Formula & Space group & System & Functional & Remark & ΔHf [eV atom⁻¹] \\
\hline
CsCl-type CsAu & Pm-3m & - & PBEsol & doubtful: it includes the strain energy of another functional's geometry & -0.15 \\
Sn2STe & R-3m & - & PBEsol & - & -0.36 \\
TiNbGe₂ & Cmmm & - & PBEsol & - & -0.42 \\
ordered W₀.₅Mo₀.₅O₂ & Cm & - & r2SCAN & doubtful: it includes the strain energy of another functional's geometry & -2.06 \\
Cs2Ag2TiTe4 & P42/mcm & - & PBEsol & - & -0.72 \\
SiAsPO7 & P21 & - & r2SCAN & doubtful: it includes the strain energy of another functional's geometry & -1.96 \\
Rb₅Sr₂Bi₃ & I4/mmm & - & PBEsol & - & -0.53 \\
ordered TiSi₀.₅Ge₁.₅ & C2 & - & PW91 & doubtful: it includes the strain energy of another functional's geometry & -0.41 \\
CuNbO₃ & R3̄c & - & AM05 & doubtful: it includes the strain energy of another functional's geometry & -1.91 \\
WSeS & C2/m & - & PBE+D3(BJ) & - & -0.76 \\
ordered Sn₀.₅Si₀.₅O₂ & C2 & - & PBE & - & -2.02 \\
ordered GaTe₀.₂₅Se₀.₇₅ & P2/m & nanosheet, 1 ML & PET-OMAD-S+D3(BJ) (machine-learned potential) & - & -0.34 \\